Calculated properties

We ran r²SCAN ΔSCF on an N atom (bonded to 6 Ta at 2.17 to 2.29 Å; bonded to the added Ta; in the electrode's outer plane) at Ta on Al's site (2.4 Å into the amorphous Al2O3 from the electrode's outer plane) in a stack of amorphous Al2O3 capacitor with TaN(001) electrodes and 4.8 excess O atoms per nm² (remark: atoms' shifts narrowly missed their lab check; one small model of the interface; the stack has a lower, rebuilt form) and found that its N 1s CLS vs. the same atom with the defect absent is -0.20 eV.

When the band of the wag of CH2 bonded to two C (mixed with the bend of CH bonded to two C and Ru; C-C stretch of CH bonded to two C and Ru; one mode per cell) at the reacting site after the step O-H* + Ru(EtCp)2 → O-Ru(EtCp)* + EtCpH on hydroxylated α-Al2O3(0001) surface with 15.3 bridging OH groups per nm² (simulation cell of 1.4 nm²) is calculated with DFT-PBEsol (remark: such values missed their lab check in r2SCAN+rVV10; the product may have lower forms), the harmonic wavenumber is 1289 1/cm.

When an In atom (bonded to 6 O; 3.95 Å from the defect) at an O vacancy holding one H (charge -1; as H on metal; the missing O was bonded to 1 In and 2 Ga; nearest metals Ga at 1.3 Å, Ga at 2.0 Å, In at 2.2 Å, Ga at 3.5 Å and Ga at 3.6 Å) in a-InGaO (In:Ga = 1:5) is calculated with HSE06 on r²SCAN geometries (remark: such values missed their lab check, which had only other elements; a learned potential made the glass; metals trap two of the electrons, and in HSE06 such forms are almost never as stable as charge +1), the C_Q (e²qQ/h) of ¹¹⁵In is 262 MHz.

When the band of the Mo-O stretch of O bonded to Ge and Mo (one mode per cell) at the reacting site before the step MoO2Cl* → MoO2* + Cl* (earlier: MoO2Cl2 dissociates at its bond to Cl) on unpassivated Ge(100) reconstructed into asymmetric dimers with p(2×2) periodicity (simulation cell of 1.3 nm²) is calculated with rev-vdW-DF2 (remark: not checked against measurements), the integrated IR absorption intensity per cell, polarised along the surface normal is 0.5 km/mol.

When gaseous Mn(CO)4 (name: tetracarbonylmanganese) is calculated with binary-encounter-Bethe (BEB) theory on G0W0 levels//ωB97X-D3(BJ) (remark: not checked against measurements; a ground state's spin is unsure), the electron collisional ionisation rate coefficient in a Maxwellian plasma with kT_e = 2 eV is 7.6e-16 m³/s, the electron collisional ionisation rate coefficient in a Maxwellian plasma with kT_e = 3 eV is 4.1e-15 m³/s, the electron collisional ionisation rate coefficient in a Maxwellian plasma with kT_e = 5 eV is 2.1e-14 m³/s and the electron collisional ionisation rate coefficient in a Maxwellian plasma with kT_e = 10 eV is 1e-13 m³/s.

We ran DFT-HSE06 on wurtzite-type ZnS with magnesium substituted on 16.7% of the cation sites (zero stress, one Zn40Mg8S48 special quasirandom structure (SQS)) (remark: this method missed its lab check) and found that its calculated energy gap (counting any defect levels) is 3.52 eV.

We ran rev-vdW-DF2 on *CoH(PF3) → *Co(PF3) + *H on the Co/Si-terminated CoSi2(110) facet (remark: this method missed its lab check) and found that its forward activation barrier from the adsorbed reactant is 0.04 eV.

When bulk BP (F-43m) in which Ge substitutes for 6.25% of the P (N_Ge = 2.7×10²¹ cm⁻³) (regularly spaced neutral dopants, constrained to the pristine r2SCAN cell, no SO coupling) is calculated with DFT-r2SCAN (remark: not checked against measurements), the valence-band shift ΔEv relative to the undoped crystal, aligned at the host cores is 0.310 eV, the VBM spectral weight is 90 %, the Ge character at the top of the valence band is 8.1 %, the shift of the conduction band minimum on doping, referenced to the host atomic cores is 0.150 eV, the fraction of spectral weight preserved at the conduction band edge is 98 % and the atom-projected weight of Ge at the conduction band edge EC is 2.5 %.

We ran PBEsol ΔSCF on r²SCAN+rVV10 geometries on a Cl atom (bonded to Ta, and to Si of the surface; one of 2 alike) of intact adsorbed TaCl5 on bare Si(100), with buckled dimers (p(2×2)) (coverage 0.85 per nm²) (remark: not checked against measurements; partly dissociated, with a bond stretched by over 18%; at best metastable, as a reacted form is lower) and found that its Cl 2p3/2 chemical shift referenced to gas-phase TaCl5, mean of 5 Cl bonded to Ta is -1.61 eV.

When an N atom (in C3H8N; bonded to 2 C, and to Ti of the surface) of reacted Ti(NEtMe)4 (split into C9H24N3Ti (on Si and Ti) and C3H8N (on Ti)) on bare C54-TiSi2(001) (coverage 0.64 per nm²) is calculated with r²SCAN ΔSCF on r²SCAN+rVV10 geometries (remark: not checked against measurements; the thin slab distorts; the surface is metastable, as it has a lower form; other products may be lower), the core-level N 1s binding-energy shift (relative to N bonded to 2 C and Ti in gaseous Ti(NEtMe)4, after adding the adsorbate-free surface's work function) is -1.35 eV, the initial-state part of the N 1s shift (relative to N bonded to 2 C and Ti in gaseous Ti(NEtMe)4, after adding the adsorbate-free surface's work function) is 0.93 eV and the final-state (screening) part of the N 1s shift (relative to N bonded to 2 C and Ti in gaseous Ti(NEtMe)4, after adding the adsorbate-free surface's work function) is -2.28 eV.

We ran HSE06 ΔSCF on r²SCAN+rVV10 geometries on a C atom (in C9H17HfN2; bonded to 3 H and N; C-N 1.41 Å) of reacted HfCp(NMe2)3 (split into C9H17HfN2 (on O) and C2H6N (on Sn)) on bare rutile SnO2(110) (coverage 0.78 per nm²) (remark: its lab check passed, but had no case like this; other products may be lower) and found that its BE(C 1s) relative to E_vac of the surface prior to adsorption (single-line experimental calibration) is 292.01 eV.

When N on O's site next to interstitial H in cubic Y2O3 in Ia-3 (charge 0, C1 symmetry, local vibrational mode: the highest of 3, mainly a stretch of N-H) is calculated with PBEsol at r²SCAN's lattice, the harmonic wavenumber is 3140 1/cm.

When the gas-phase dissociative electron attachment e⁻ + NbCl5(NHMe2) → NbCl4(NHMe2) + Cl⁻ is calculated with r²SCAN-D4//ωB97X-D3(BJ) (remark: not checked against measurements), the 0 K thermochemical threshold energy is -0.44 eV.

We ran ωB97X-D3(BJ) on the gas-phase Ta(CH3)2Cl3 + Al(CH3)3 ligand-exchange product complex before dissociation into Ta(CH3)3Cl2 and Al(CH3)2Cl (spin-zero state) and found that its scissile Ta–Cl bond distance is 2.62 angstrom, its Mayer bond order of the reaction's scissile Ta–Cl bond is 0.48, its scissile Al–C bond distance is 3.77 angstrom, its Mayer bond order of the reaction's scissile Al–C bond is 0.00, its r(Ta–C) for the bond made in the reaction is 2.17 angstrom and its tantalum-carbon bond order from Mayer analysis for the bond that the reaction forms is 1.13.

We ran HSE06-D3(BJ)//r²SCAN+rVV10 with a ωB97M-V cluster correction on the etch step (*Ge)2(*GeH)Si(OH) + HF(g) → (*Ge)(*GeH)SiF(OH) + *GeH (HF breaking the Si-Ge back bond) on Si0.5Ge0.5(100), with OH on each dimer's Si and H on its Ge, on alternate sides of the row (at the Si that starts bonded to O at 1.66, Ge at 2.38, Ge at 2.39 and Ge at 2.46 Å, whose 2.38 Å bond breaks, 1.22 nm² cell) (remark: not checked against measurements; one random arrangement of the alloy) and found that its ΔE_ads prior to reaction (< 0 when bound) is -0.66 eV and its E(product) − E(separated reactants) is -0.69 eV.

We ran DFT-HSE06 on N_O-Al_Ge in α-quartz germanium(IV) oxide in #152 (charge +1, spin 1/2, about C1 symmetry, nucleus: O with 1 Al at 1.70 Å and 1 Ge at 1.71 Å, 2.56 Å from the atom with the most spin) and found that its isotropic hyperfine interaction with the oxygen-17 nucleus is -18.2 MHz, its ¹⁷O anisotropic hfi parameter (A∥ − a)/2 is -2.52 MHz, its e²qQ/h for ¹⁷O is -5.39 MHz, its ηQ is 0.48, its spin-up minus spin-down electron count in the atom's Voronoi cell is 0.015 electrons and its Ns↑ − Ns↓ in the atom's PAW sphere is 0.002 electrons.

We ran DD-PBE0 on HSE06 geometries on an Ag_In center in bixbyite diindium trioxide in #206 (charge -1, spin 1/2, on the In site with 6 O at a mean 2.19 Å, about C2 symmetry, nucleus: In with 6 O at 2.14 to 2.24 Å, 3.77 Å from the atom with the most spin, mean of 2 alike) (remark: the sign means little, as η is near 1) and found that its CQ(¹¹⁵In) is 84.4 MHz.

We ran RPBE on a single Mo adatom at a type-A step edge (square microfacet) of Pd(111) (remark: the same calculation in r2SCAN+rVV10 missed its lab check on barriers; the adatom is metastable, as it's lower once it enters or rearranges the surface; functionals disagree on its spin; the slab's magnetism may be an artefact) and found that its diffusion barrier for hops on the terrace above the step is 0.078 eV, its diffusion barrier for hopping along the lower step edge is 0.796 eV, its descent saddle-point energy for the hop mechanism, relative to the upper-edge adsorption site is 0.979 eV, its step-edge (Ehrlich–Schwoebel) barrier for interlayer hopping, descent saddle minus terrace saddle is 0.901 eV, its exchange barrier for interlayer transport down the step, measured from the upper-edge site is 0.288 eV and its ΔEES for the exchange mechanism, ETS(descent) − ETS(terrace) is 0.210 eV.

When an ordered monolayer of the phosphonic acid C2H7O3P (R-PO(OH)2 → RPO3H* + ½ H2, R = ethyl) on bare Rh(111) is calculated with BEEF-vdW on rev-vdW-DF2 geometries (remark: not checked against measurements; a small difference, which magnifies errors), the ΔE_rxn per additional molecule for a coverage change from 3.22 to 4.02 nm⁻² (exothermic if negative) is -1.0 eV and the ΔE_rxn per additional molecule for a coverage change from 4.02 to 4.60 nm⁻² (exothermic if negative) is 0.4 eV.

We ran harmonic transition-state theory on RPBE//rev-vdW-DF2 on SiH3CH3* → SiH2CH3* + H* on Ni/Si-terminated NiSi(111) with 8.6 preadsorbed CO per nm² (A = 1.16 nm²) (remark: the surface itself rearranges; the reactant is unbound in this method, so this means little) and found that its lg(k_fwd/s⁻¹) at 200 °C is -4.1, its lg(k_fwd/s⁻¹) at 300 °C is -1.4 and its lg(k_fwd/s⁻¹) at 400 °C is 0.4.

When the reaction of GeH4 with Si2Cl6 to form GeH3SiCl3 and SiHCl3 in the gas phase is calculated with r²SCAN-D4//ωB97X-D3(BJ) (remark: not checked against measurements), the enthalpy change from reactants to products at 298 K is -15.6 kJ/mol.

When an O atom (bonded to 3 Ga; 2.68 Å from the defect) (the higher in coupling of 2 such) at an O vacancy holding one H (charge +1; as H on metal; the missing O was bonded to 1 In and 2 Ga; nearest metals Ga at 1.8 Å, Ga at 1.9 Å, In at 2.4 Å, Ga at 3.2 Å and Ga at 3.5 Å) in non-crystalline In–Ga–Zn oxide with [In]:[Ga]:[Zn] = 1:4:1 is calculated with DFT-r2SCAN (remark: such values missed their lab check; a learned potential made the glass), the electric quadrupole coupling constant C_Q of the O-17 nucleus is 6.06 MHz and the asymmetry parameter η of the electric field gradient tensor is 0.11.

We ran r²SCAN with a full core hole on an O atom (of a hydroxyl; neighbours Zn at 2.08 Å (which has 5 O), In at 2.16 Å (6 O); H at 0.976 Å; 0.98 Å from the defect) at interstitial H (charge +1; as a hydroxyl; nearest metals In at 2.4 Å, In at 2.4 Å, Ga at 2.4 Å, Zn at 2.6 Å and Zn at 3.2 Å) in non-crystalline In–Ga–Zn oxide with [In]:[Ga]:[Zn] = 3:1:2 (1 eV broadening applied, energy calibrant: measured ZnO peak) (remark: such values missed their lab check; a learned potential made the glass) and found that its O K-edge absorption onset at a cross section of 0.25 Mb is 533.09 eV, its O K-edge XAS centroid (528–548 eV) is 539.11 eV, its photon energy of the 1st of 2 absorption maxima at the oxygen K edge is 535.7 eV and its O K-edge NEXAFS peak energy (2nd peak out of 2) is 540.3 eV.

We ran DFT-HSE06 on N on O's site next to Zr on La's site in hexagonal La2O3 in P-3m1 (charge +1, spin 1/2, on the O site with 6 La at a mean 2.73 Å, about C1 symmetry, nucleus: O with 1 Zr at 2.13 Å and 3 La at 2.46 to 2.58 Å, 2.65 Å from the atom with the most spin) (remark: this charge is never the stable one) and found that its site-projected net spin of p character (PAW sphere) is 0.063 electrons.

When an Au_Ti center in TiSi (titanium monosilicide) in #62 is calculated with DFT-r2SCAN, the net Bader charge of gold is -0.75 e, the local magnetic moment on Au is 0 μ_B, the relaxation volume is 4.3 Å^3, the shortest Au-Si interatomic distance is 2.48 angstrom and the shortest Au-Ti interatomic distance is 3.05 angstrom.

When hcp Ru (21-31) twin boundary, Cr segregant (1 solute atom per 0.93 nm²) is calculated with DFT-r2SCAN (remark: only its sign was checked against measurements; the host has moments that may be an artifact), the Rice-Wang change in work of separation per solute atom, solute left in its as-cleaved position (negative if embrittling) is -0.14 eV and the change in work of separation per area, solute retained at the site exposed by cleavage is -0.02 J m-2.

We ran DFT-r2SCAN on the 84 O atoms in amorphous In-Zn oxide (In:Zn = 1:2) (defect-free, quenched sample 3) (remark: not checked against measurements; a learned potential made the glass) and found that its one-sigma scatter of initial-state 1s BE shifts among O atoms is 0.28 eV, its minimum initial-state ΔBE(O 1s) referenced to the average BE is -0.85 eV and its maximum initial-state O 1s binding-energy shift relative to the mean over these atoms is 0.63 eV.

When a short-circuited Mo(110)/HfO2(001)/Mo(110) capacitor with a polar Pca2_1 film (8 cation planes thick, bcc Mo strained to fit the film, abrupt single-domain model, polarization counted from cubic fluorite, with 1/2 N added for each outermost cation at its top interface, polarized away from the top interface) is calculated with RPBE on r²SCAN+rVV10 geometries (remark: not checked against measurements), the change in the top electron barrier on going from the stoichiometric to the off-stoichiometric interface is 0.00 eV.

When a Ga atom (bonded to 4 O; 3.18 Å from the defect) at interstitial H (charge -1; as H on metal; nearest metals In at 1.8 Å, In at 2.8 Å, Zn at 2.9 Å, Ga at 3.2 Å and In at 3.2 Å) in amorphous In-Ga-Zn oxide (In:Ga:Zn = 10:1:1) is calculated with DFT-r2SCAN (remark: such values missed their lab check; a learned potential made the glass; usually not the lowest form at this charge; includes a lasting rearrangement of the glass), the NQCC C_Q for Ga-71 is -10.3 MHz and the asymmetry parameter η of the electric field gradient tensor is 0.80.

We ran transition-state theory on RPBE with r²SCAN+rVV10's prefactor on an indium adatom on copper (110) (remark: the same calculation in r2SCAN+rVV10 missed its lab check on barriers) and found that its hopping rate per path in the second easiest direction at 25 °C is 7500 s⁻¹, its hopping rate per path in the second easiest direction at 100 °C is 390000 s⁻¹, its hopping rate per path in the second easiest direction at 250 °C is 3.6e+07 s⁻¹ and its hopping rate per path in the second easiest direction at 400 °C is 4.3e+08 s⁻¹.

When diffusion of the pair of substitutional Sb and a vacancy on Si sites along the (103)[010] symmetric tilt grain boundary in C11b WSi2 is calculated with DFT-r2SCAN (remark: not checked against measurements), the segregation energy referenced to the identical defect in bulk WSi2 (negative values favor segregation) is -1.20 eV.

We ran DFT-HSE06 on a Ce_Al center in GaAl3P4 in #215 (ordered alloy) and found that its closest cerium–phosphorus distance, charge state +1 is 2.64 angstrom, its Δr(Ce) from the lattice site, q = +1 is 0.18 angstrom, its closest cerium–phosphorus distance, charge state 0 is 2.72 angstrom and its Δr(Ce) from the lattice site, q = 0 is 0.07 angstrom.